Calculated properties

crystal, symmetry, system, method, remark, result
monoclinic O2SbTl, "C2/c, no. 15", 300 K, r²SCAN+rVV10, -, κL 2.2 W m-1 K-1; lattice thermal conductivity without isotope scattering 2.2 W m-1 K-1; lattice thermal conductivity of a polycrystal with 100 nm grains 1.7 W m-1 K-1; lattice component of thermal diffusivity 1.2 mm²/s; CV 1.77 MJ/(m³ K); heat-capacity-weighted anharmonic phonon linewidth as a percentage of frequency 3.4
monoclinic BaN10Si7, "Pc, no. 7", -, r2SCAN, signs depend on the cell's orientation, piezoelectric strain tensor component d11 -0.7 pC/N; piezoelectric strain tensor component d12 0.9 pC/N; piezoelectric strain tensor component d13 -0.2 pC/N; piezoelectric strain tensor component d15 -1.2 pC/N; piezoelectric strain tensor component d24 0.6 pC/N; piezoelectric strain tensor component d26 -0.4 pC/N
tetragonal CaNi2Si2, "I4/mmm, no. 139", -, r2SCAN, -, average frequency weighted by the Ca partial VDOS 199 1/cm; average frequency weighted by the Ni partial VDOS 182 1/cm; average frequency weighted by the Si partial VDOS 301 1/cm
orthorhombic hafnium(IV) oxide (HfO2), "Pmn21, no. 31", 600 K, r2SCAN, -, ω at 50% κph accumulation (100 nm grains) 107 1/cm; ω at 90% κph accumulation (100 nm grains) 402 1/cm
tetragonal BaS2Se, "P-421m, no. 113", 300 K, r²SCAN+rVV10, -, percentage ratio of third-order to harmonic forces under classical thermal sampling 21; 100 × τ_4ph⁻¹/τ_total⁻¹ for heat-carrying modes 6; percent of lattice heat conduction due to interband phonon tunneling 4
BaMg2(AsO4)2, R-3, at 600 K, r2SCAN, -, percentage ratio of third-order to harmonic forces under classical thermal sampling 22; 100 × τ_4ph⁻¹/τ_total⁻¹ for heat-carrying modes 17; percent of lattice heat conduction due to interband phonon tunneling 27
rhombohedral Mg(OTf)2 (MgC2S2O6F6), "R-3, no. 148", -, HSE06, -, high-frequency relative permittivity 2.08; refractive index n 1.44; Δn 0.011; electronic zero-frequency reflectivity R(0) 0.033; αel 13.5 Å³ per formula unit
triclinic AsBaBiO5, "P-1, no. 2", -, r2SCAN, -, average on-site force constant of Ba 101 N/m; average on-site force constant of Bi 225 N/m; average on-site force constant of As 771 N/m; average on-site force constant of O 214 N/m
monoclinic Ge2O7SrTi, "C2, no. 5", 600 K, r2SCAN, -, frequency at which the normalised accumulated lattice thermal conductivity reaches 50% 76 1/cm; frequency at which the normalised accumulated lattice thermal conductivity reaches 90% 324 1/cm
austinite (calcium zinc arsenate hydroxide), -, -, r2SCAN, -, elastic stiffness constant C11 177 GPa; elastic stiffness constant C12 56.7 GPa; elastic stiffness constant C13 66.2 GPa; elastic stiffness constant C22 141 GPa; elastic stiffness constant C23 60.0 GPa; elastic stiffness constant C33 191 GPa
trigonal MoSe2Te4W2, "P3m1, no. 156", mobile electrons, r²SCAN + SOC, "The undoped crystal's own electrons and holes change the coefficient by 10 μV/K or more up to 10¹⁸ per cm³ at 300 K, up to 10¹⁹ at 600 K and up to 10²⁰ at 900 K, and the second set's often at heavier doping and lower temperature too. Those values hang on the gap, and on giving electrons and holes the same relaxation time. r2SCAN usually makes a gap too narrow. HSE06 gives these bands a gap of 0.38 eV", thermoelectric power (TEP) at 900 K with doping of 1e+18 per cubic centimetre -102 μV/K; thermoelectric power (TEP) at 900 K with doping of 1e+19 per cubic centimetre -138 μV/K; thermoelectric power (TEP) at 900 K with doping of 1e+20 per cubic centimetre -161 μV/K; thermoelectric power (TEP) at 900 K with doping of 1e+21 per cubic centimetre -64 μV/K
orthorhombic thallous thiocyanate (TlSCN), "Pbcm, no. 57", -, r2SCAN, -, average frequency weighted by the Tl partial VDOS 37 1/cm; average frequency weighted by the C partial VDOS 731 1/cm; average frequency weighted by the N partial VDOS 489 1/cm; average frequency weighted by the S partial VDOS 214 1/cm
rhombohedral Ba2O6SbZn, "R-3m, no. 166", -, r2SCAN, "may be too low, without LO-TO splitting", frequency of the highest phonon mode 734 1/cm
orthorhombic Na2O4Pd3, "Immm, no. 71", -, r2SCAN, -, rms atomic displacement of sodium per Cartesian direction at 0 K 0.061 Å; rms atomic displacement of palladium per Cartesian direction at 0 K 0.033 Å; rms atomic displacement of oxygen per Cartesian direction at 0 K 0.053 Å
Mg2(PO4)(OH), Pnma, -, r2SCAN, -, calculated energy gap 5.85 eV
monoclinic C7H6N4Zn, "C2/c, no. 15", -, r²SCAN+rVV10, -, frequency of the highest phonon mode 3215 1/cm; phonon band centre 1061 1/cm; Debye temp. (from avg. phonon frequency) 2035 K; largest gap in the phonon spectrum 1437 1/cm; zero-point energy 197.3 meV/atom; gravimetric heat capacity at constant volume (298 K) 0.804 kJ/(kg K)